TiPtS2Se2 (Pm) by HSE12s -> calculated band gap 0.90 eV
WInOBr4 (C2/m), -1.5% biaxial strain in the (100) plane by optB88-vdW -> calculated band gap 0.00 eV